Computed values

r2SCAN gives MgZrCu2 (Fm-3m) a volume-specific absorption cross-section σ_abs/V of a small sphere in H₂O (400–700 nm) of 21 μm²/μm³ and a volume-specific absorption cross-section σ_abs/V of a small sphere in H₂O (700–1350 nm) of 7.1 μm²/μm³. r2SCAN gives La3Ga2Ge3 (I4cm) a volume-specific absorption cross-section σ_abs/V of a small sphere in H₂O (400–700 nm) of 13 μm²/μm³ and a volume-specific absorption cross-section σ_abs/V of a small sphere in H₂O (700–1350 nm) of 4.6 μm²/μm³. r2SCAN predicts that cobalt diphosphide (CoP2) (Pnnm) has a volume-specific absorption cross-section σ_abs/V of a small sphere in H₂O (400–700 nm) of 4.5 μm²/μm³ and a volume-specific absorption cross-section σ_abs/V of a small sphere in H₂O (700–1350 nm) of 2.8 μm²/μm³. r2SCAN gives NiCu5Al2 (P4/mmm) a volume-specific absorption cross-section σ_abs/V of a small sphere in H₂O (400–700 nm) of 23 μm²/μm³ and a volume-specific absorption cross-section σ_abs/V of a small sphere in H₂O (700–1350 nm) of 3.5 μm²/μm³. r2SCAN predicts that ordered Hf0.25Zr0.75Cu (Cm) has a volume-specific absorption cross-section σ_abs/V of a small sphere in H₂O (400–700 nm) of 19 μm²/μm³ and a volume-specific absorption cross-section σ_abs/V of a small sphere in H₂O (700–1350 nm) of 4.5 μm²/μm³. r2SCAN predicts that Y3AgGa12 (P4/mmm) has a volume-specific absorption cross-section σ_abs/V of a small sphere in H₂O (400–700 nm) of 8.9 μm²/μm³ and a volume-specific absorption cross-section σ_abs/V of a small sphere in H₂O (700–1350 nm) of 2.6 μm²/μm³. r2SCAN predicts that YAg5 (F-43m) has a volume-specific absorption cross-section σ_abs/V of a small sphere in H₂O (400–700 nm) of 27 μm²/μm³ and a volume-specific absorption cross-section σ_abs/V of a small sphere in H₂O (700–1350 nm) of 5.6 μm²/μm³. r2SCAN predicts that Ca5PdGa2 (I4/mcm) has a volume-specific absorption cross-section σ_abs/V of a small sphere in H₂O (400–700 nm) of 33 μm²/μm³ and a volume-specific absorption cross-section σ_abs/V of a small sphere in H₂O (700–1350 nm) of 6.5 μm²/μm³. r2SCAN gives MgPd7As2 (I4/mmm) a volume-specific absorption cross-section σ_abs/V of a small sphere in H₂O (400–700 nm) of 18 μm²/μm³ and a volume-specific absorption cross-section σ_abs/V of a small sphere in H₂O (700–1350 nm) of 5.0 μm²/μm³. r2SCAN+rVV10 predicts that Y3BiSb2 (Immm) has a volume-specific absorption cross-section σ_abs/V of a small sphere in H₂O (400–700 nm) of 12 μm²/μm³ and a volume-specific absorption cross-section σ_abs/V of a small sphere in H₂O (700–1350 nm) of 4.3 μm²/μm³. r2SCAN gives RhIrZn4Ge2 (P-6m2) a volume-specific absorption cross-section σ_abs/V of a small sphere in H₂O (400–700 nm) of 12 μm²/μm³ and a volume-specific absorption cross-section σ_abs/V of a small sphere in H₂O (700–1350 nm) of 5.4 μm²/μm³. r2SCAN gives CaCuIn4 (Cmcm) a volume-specific absorption cross-section σ_abs/V of a small sphere in H₂O (400–700 nm) of 11 μm²/μm³ and a volume-specific absorption cross-section σ_abs/V of a small sphere in H₂O (700–1350 nm) of 2.8 μm²/μm³. r2SCAN predicts that Ra2YbB6O12 (R-3) has a volume-specific absorption cross-section σ_abs/V of a small sphere in H₂O (400–700 nm) of 2.4 μm²/μm³ and a volume-specific absorption cross-section σ_abs/V of a small sphere in H₂O (700–1350 nm) of 2.4 μm²/μm³. r2SCAN predicts that VRhPtZn (P4mm) has a volume-specific absorption cross-section σ_abs/V of a small sphere in H₂O (400–700 nm) of 11 μm²/μm³ and a volume-specific absorption cross-section σ_abs/V of a small sphere in H₂O (700–1350 nm) of 3.5 μm²/μm³. r2SCAN gives Ca4Ag3Ga (Pmm2) a volume-specific absorption cross-section σ_abs/V of a small sphere in H₂O (400–700 nm) of 39 μm²/μm³ and a volume-specific absorption cross-section σ_abs/V of a small sphere in H₂O (700–1350 nm) of 5.5 μm²/μm³. r2SCAN+rVV10 gives KCuZrTe2Se (Cmcm) a volume-specific absorption cross-section σ_abs/V of a small sphere in H₂O (400–700 nm) of 15 μm²/μm³ and a volume-specific absorption cross-section σ_abs/V of a small sphere in H₂O (700–1350 nm) of 3.3 μm²/μm³. r2SCAN gives CrPtB (Cmcm) a volume-specific absorption cross-section σ_abs/V of a small sphere in H₂O (400–700 nm) of 14 μm²/μm³ and a volume-specific absorption cross-section σ_abs/V of a small sphere in H₂O (700–1350 nm) of 3.1 μm²/μm³. r2SCAN gives Y4PSe3 (Cmmm) a volume-specific absorption cross-section σ_abs/V of a small sphere in H₂O (400–700 nm) of 29 μm²/μm³ and a volume-specific absorption cross-section σ_abs/V of a small sphere in H₂O (700–1350 nm) of 12 μm²/μm³. r2SCAN predicts that CrMnNi2 (I-4m2) has a volume-specific absorption cross-section σ_abs/V of a small sphere in H₂O (400–700 nm) of 9.2 μm²/μm³ and a volume-specific absorption cross-section σ_abs/V of a small sphere in H₂O (700–1350 nm) of 4.1 μm²/μm³. r2SCAN predicts that Y3Ag4Ge4 (Immm) has a volume-specific absorption cross-section σ_abs/V of a small sphere in H₂O (400–700 nm) of 11 μm²/μm³ and a volume-specific absorption cross-section σ_abs/V of a small sphere in H₂O (700–1350 nm) of 5.6 μm²/μm³. r2SCAN gives SrLaPd2P2 (P63/mmc) a volume-specific absorption cross-section σ_abs/V of a small sphere in H₂O (400–700 nm) of 18 μm²/μm³ and a volume-specific absorption cross-section σ_abs/V of a small sphere in H₂O (700–1350 nm) of 8.5 μm²/μm³. r2SCAN gives BaIrO3 (C2/c) a volume-specific absorption cross-section σ_abs/V of a small sphere in H₂O (400–700 nm) of 9.7 μm²/μm³ and a volume-specific absorption cross-section σ_abs/V of a small sphere in H₂O (700–1350 nm) of 11 μm²/μm³. r2SCAN gives MnAu3Zn2 (P4/mmm) a volume-specific absorption cross-section σ_abs/V of a small sphere in H₂O (400–700 nm) of 21 μm²/μm³ and a volume-specific absorption cross-section σ_abs/V of a small sphere in H₂O (700–1350 nm) of 2.0 μm²/μm³. r2SCAN gives Pd2CuZn (P4/mmm) a volume-specific absorption cross-section σ_abs/V of a small sphere in H₂O (400–700 nm) of 20 μm²/μm³ and a volume-specific absorption cross-section σ_abs/V of a small sphere in H₂O (700–1350 nm) of 4.7 μm²/μm³. r2SCAN predicts that gamma-Ni2Zn11 has a volume-specific absorption cross-section σ_abs/V of a small sphere in H₂O (400–700 nm) of 9.3 μm²/μm³ and a volume-specific absorption cross-section σ_abs/V of a small sphere in H₂O (700–1350 nm) of 2.6 μm²/μm³. r2SCAN predicts that LaNi3Al2 (P6/mmm) has a volume-specific absorption cross-section σ_abs/V of a small sphere in H₂O (400–700 nm) of 19 μm²/μm³ and a volume-specific absorption cross-section σ_abs/V of a small sphere in H₂O (700–1350 nm) of 5.3 μm²/μm³. r2SCAN gives YRh6Zn5 (Immm) a volume-specific absorption cross-section σ_abs/V of a small sphere in H₂O (400–700 nm) of 18 μm²/μm³ and a volume-specific absorption cross-section σ_abs/V of a small sphere in H₂O (700–1350 nm) of 6.8 μm²/μm³. r2SCAN predicts that BaIrZn2Al (P4/mmm) has a volume-specific absorption cross-section σ_abs/V of a small sphere in H₂O (400–700 nm) of 8.5 μm²/μm³ and a volume-specific absorption cross-section σ_abs/V of a small sphere in H₂O (700–1350 nm) of 4.0 μm²/μm³. r2SCAN predicts that Sc2ZrP3 (Pnma) has a volume-specific absorption cross-section σ_abs/V of a small sphere in H₂O (400–700 nm) of 12 μm²/μm³ and a volume-specific absorption cross-section σ_abs/V of a small sphere in H₂O (700–1350 nm) of 11 μm²/μm³. r2SCAN gives Ag2ZnAl2 (C2/c) a volume-specific absorption cross-section σ_abs/V of a small sphere in H₂O (400–700 nm) of 7.3 μm²/μm³ and a volume-specific absorption cross-section σ_abs/V of a small sphere in H₂O (700–1350 nm) of 3.1 μm²/μm³. r2SCAN gives Sc5Cu2 (C2/c) a volume-specific absorption cross-section σ_abs/V of a small sphere in H₂O (400–700 nm) of 20 μm²/μm³ and a volume-specific absorption cross-section σ_abs/V of a small sphere in H₂O (700–1350 nm) of 5.1 μm²/μm³. r2SCAN predicts that Sc3Ru2PdGa3 (P-62m) has a volume-specific absorption cross-section σ_abs/V of a small sphere in H₂O (400–700 nm) of 15 μm²/μm³ and a volume-specific absorption cross-section σ_abs/V of a small sphere in H₂O (700–1350 nm) of 6.1 μm²/μm³.